First-principles data

amorphous InGaZnO_x (In/Ga/Zn molar ratio 4/2/3), Ga atom (bonded to 4 O; 3.25 Å from the defect) at interstitial H (charge +1; as a hydroxyl; nearest metals Zn at 2.4 Å, Zn at 2.5 Å, Ga at 2.6 Å, In at 2.7 Å and In at 2.8 Å) by r²SCAN (remark: such values missed their lab check; a learned potential made the glass; the sign means little, as η is near 1) -> C_Q(⁷¹Ga) 22.6 MHz, EFG asymmetry parameter η 1
amorphous Si2N2O, one Ar atom, at one cell's bottleneck, in a ring of 5 Si, 4 N and 1 O atoms, centred 1.82 Å from the nearest atom of the undisturbed glass, closest contact Ar to O 2.37 Å by r²SCAN+rVV10 (remark: a learned potential made the glass) -> jump length across the barrier 6.3 angstrom, maximum host-atom displacement between the endpoints of the migration step 0.2 angstrom, activation energy for that single hop out of the shallower well (coarser computational settings) 4.33 eV, hopping barrier for that one jump from its deeper minimum, using coarser settings 5.48 eV
α-cristobalite SiO2(101) with 4.9 single silanols per nm², band of the twist of CH2 bonded to two C (mixed with the rock of CH3 bonded to C; bend of CH bonded to two C and Ru; one mode per cell) at the reacting site after the step O-H* + Ru(EtCp)(dmpd) → O-Ru(EtCp)* + Hdmpd (dmpd = 2,4-dimethylpentadienyl), 1.6 nm² cell by rev-vdW-DF2 (remark: such values missed their lab check in r2SCAN+rVV10; the product may have lower forms) -> band position (harmonic approximation) 1244 1/cm
the first intermediate in the aqueous cleavage of the Si-F bond of Si(OH)3-F by water (helped by NH4⁺), 3 further explicit waters, etchant at 1 mol/L, associative path; at this point: adduct by B3LYP-D4/C-PCM -> r(Si–F_leaving) 1.704 angstrom
β-Si3N4(0001) with 6.0 NH2 and 6.0 NH per nm², Cl atom (bonded to Nb; accepting 2 H bonds from N; one of 5 alike) of intact adsorbed NbCl5, coverage 0.67 per nm² by r²SCAN on r²SCAN+rVV10 geometries (remark: less sure, as electrons probably drifted into a level that the hole pulls down) -> Cl Bader charge (core-hole state, incl. hole charge) 0.05 e, Bader electrons gained by the adsorbate upon core-hole creation (overestimates the charge transfer) 0.23
GaAs (F-43m) with Be on 3.7% of the Ga sites (8.1×10²⁰ cm⁻³), periodic array of neutral dopants, at the undoped r2SCAN lattice by r²SCAN -> mean linear eigenstrain of the cell -0.347 %, Δa/a per unit doping concentration -4.26 Å³
Σ51 [1-10](117) symmetrical tilt grain boundary in face-centered cubic iridium by r²SCAN (remark: this method missed its lab check) -> grain boundary energy 1.728 J/m², grain boundary excess volume per unit area 0.32 angstrom
gas-phase electron-impact dissociative ionization e + BCl2(NH2) → BCl(NH2)⁺ + Cl + 2e by r²SCAN-D4//ωB97X-D3(BJ) (remark: not checked against measurements) -> thermochemical reaction threshold ΔE(0 K) 12.01 eV
InP(110)-supported Mo_2 cluster (bare support), putative ground state, reactive adsorption included by rev-vdW-DF2 (remark: the same calculation in r2SCAN+rVV10 missed its lab check; an atom lies within the surface; it reacts with the surface, and a lower structure may well be missing) -> energy gain per atom on clustering of isolated adatoms (positive if clustering is favourable) 0.65 eV, energy per atom above the bulk-metal reference 1.75 eV, mean adsorption energy per atom relative to free atoms (positive = exothermic) 5.01 eV
rhombohedral MoS2, Mg_i by r²SCAN+rVV10 with HSE06 band edges (remark: a lower state may be missing; a further charge may be stable) -> highest stable charge state 2 e, q_min (lowest stable charge state) 0.00 e
WC-type WC (11-23) twin boundary by r²SCAN (remark: not checked against measurements) -> work of separation 4.98 J/m²
amorphous InGaZnO_x (In/Ga/Zn molar ratio 1/1/4), In atom (bonded to 5 O; 3.81 Å from the defect) at an O vacancy (charge 0; the missing O was bonded to 2 In and 2 Zn; nearest metals In at 1.8 Å, In at 2.2 Å, Zn at 2.4 Å, Zn at 3.0 Å and Zn at 3.4 Å) by r²SCAN (remark: not checked against measurements; a learned potential made the glass; it may ionize in a larger cell; with the core hole its sign may differ) -> initial-state In 1s core-level shift (CLS) from the mean In binding energy in the defect-free film 0.04 eV, ΔEB(In 1s, initial state) with respect to the same site in the defect-free cell -0.08 eV
amorphous InGaZnO_x (In/Ga/Zn molar ratio 1/1/2), Zn atom (bonded to 4 O; 2.62 Å from the defect) at an O vacancy (charge +2; the missing O was bonded to 1 In, 1 Ga and 2 Zn; nearest metals Zn at 2.4 Å, In at 2.4 Å, Zn at 2.6 Å, Ga at 2.8 Å and Ga at 3.6 Å) by r²SCAN (remark: not checked against measurements; a learned potential made the glass; includes a lasting rearrangement of the glass; without the cell's charged background, about 0.2 eV higher per unit of positive charge; with the core hole its sign may differ) -> initial-state Zn 1s core-level shift (CLS) from the mean Zn binding energy in the defect-free film 0.88 eV, ΔEB(Zn 1s, initial state) with respect to the same site in the defect-free cell 0.80 eV
elementary step SiF2N(CH3)2* + * → SiFN(CH3)2* + F* on C54-TiSi2(111) with Si termination by optB88-vdW//rev-vdW-DF2 (remark: not checked against measurements) -> ΔE_rxn (species adsorbed separately) 0.84 eV
rutile TiO2 supercell (8 formula units) with 2 Y and 1 Mo substituting for Ti atoms, most stable configuration found, fully relaxed cell, orthorhombic Imm2 by r²SCAN+rVV10 (remark: not checked against measurements) -> normalised weight w_O at the valence band edge 0.97, proportion of the conduction band edge derived from titanium states 0.59, proportion of the conduction band edge derived from molybdenum states 0.25, proportion of the conduction band edge derived from oxygen states 0.13
La,Ge-codoped m-HfO2 (P21/c), 12.5% La and 6.25% Ge per cation site, compensating V_O on 3.12% of O sites, cell and ions relaxed to zero stress, single Hf26La4Ge2O62 SQS cell by PBEsol (remark: not checked against measurements; the polar phase is strongly distorted; the monoclinic phase is strongly distorted) -> energy relative to the polar o-phase (Pca2_1) -6.8 meV per formula unit
coherent, periodic (111) multilayer of perovskite-phase SrTiO3 and SrHfO3, 3/1 cation-plane stacking, zero stress, P-1 symmetry by r²SCAN+rVV10 (remark: not checked against measurements) -> avg. bond distance for Sr 2.739 angstrom, length of the shortest bond to any strontium atom 2.562 angstrom, effective coordination number of Sr 10.8, largest deviation of Sr from its ideal lattice site 0.08 angstrom, avg. bond distance for Ti 1.959 angstrom, length of the shortest bond to any titanium atom 1.933 angstrom
hexagonal La2O3, O_i, charge -1, spin 1/2, about C2h symmetry, nucleus: O with 6 O at 2.45 to 2.63 Å and 6 La at 2.65 to 2.69 Å, part of the defect and with the most spin by HSE06 (remark: this charge is never the stable one) -> Fermi contact hyperfine coupling a_iso of ¹⁷O -40.0 MHz, anisotropic ¹⁷O hyperfine coupling constant b (A∥ = a + 2b) -116 MHz, quadrupolar coupling constant χ of oxygen-17 -14.1 MHz, EFG asymmetry parameter η 0.12, N↑ − N↓ in the atom's Voronoi cell 0.769 electrons, site-projected net spin of s character (PAW sphere) 0.011 electrons
diamond cubic Si, (H_i–S_Si) defect complex, overall spin moment 0 μB when the defect charge is +1, 1 μB when it is 0 by HSE06 (remark: depends on the cell's size; such values missed their lab check) -> Franck–Condon energy EFC in final charge state +1, from the ground-state geometry of initial charge state 0 0.03 eV, Huang–Rhys factor in charge state +1, starting from the geometry of charge state 0 1.0, effective harmonic phonon energy of the q = +1 potential energy curve in the +1/0 configuration coordinate diagram 29 meV, Franck–Condon energy EFC in final charge state 0, from the ground-state geometry of initial charge state +1 0.02 eV, Huang–Rhys factor in charge state 0, starting from the geometry of charge state +1 0.91, effective harmonic phonon energy of the q = 0 potential energy curve in the +1/0 configuration coordinate diagram 27 meV
ZrO2:Mg (Pca2₁, 3.12% cation-site substitution, 1.56% of O sites vacant for charge balance), film constrained in plane to the (001) net of the polar phase, biaxially strained by -2%, own lowest-energy orientation, alloy modeled by one Zr31MgO63 SQS by r²SCAN (remark: not checked against measurements) -> energy referenced to the polar Pca21 film -23.2 meV per formula unit
Au_6/hydroxylated α-Al2O3(0001) with 15.3 μ-OH per nm², lowest-energy structure found, unreacted with the surface by HSE06+D3(BJ)//r²SCAN+rVV10 (remark: the same calculation in r2SCAN+rVV10 missed its lab check; a larger cell may hold a lower, longer shape; the flat form isn't level) -> energy gain per atom on clustering of isolated adatoms (positive if clustering is favourable) 1.42 eV, mean adsorption energy per atom relative to free atoms (positive = exothermic) 2.20 eV, binding energy relative to separate adsorbed clusters of 4 and 2 atoms (positive if bound) 1.24 eV
zincite (ZnO), Hf_Zn, lowest-energy configuration for each charge state by HSE06 (remark: not checked against measurements) -> relaxation volume in charge state +2 with the Fermi level at the valence band maximum 12.3 Å³, relaxation volume of the defect with charge +2, electron chemical potential at the CBM 17.5 Å³, biaxial strain coefficient of the formation energy ((001) plane, tensile strain positive) in charge state +2, Fermi energy at the valence-band maximum -186 meV/%, dE_f/dε (uniaxial stress ∥ [100], tensile ε > 0, q = +2, EF = E_VBM) -52 meV/%
a-In-Zn-O (cation ratio In:Zn = 5:1), O atom (bonded to 4 In; to 3 In without the defect; 2.70 Å from the defect) at an O vacancy (charge +2; the missing O was bonded to 4 In; nearest metals In at 2.1 Å, In at 2.2 Å, In at 2.4 Å, In at 2.8 Å and In at 3.6 Å) by r²SCAN (remark: such values missed their lab check; a learned potential made the glass) -> nuclear quadrupole coupling constant C_Q of ¹⁷O 4.05 MHz, EFG asymmetry parameter η 0.74
second intermediate in the aqueous cleavage of the Si-Sn bond of SiF3-SnH3 (a cluster model of SiGeSn) by water, 3 further explicit waters, in pure water, associative path; at this point: adduct by B3LYP-D4/C-PCM -> r(Si–Sn_leaving) 2.583 angstrom, internuclear separation R(Si–O) of the new bond 1.694 angstrom, angle between the newly formed bond and the leaving-group bond 122 °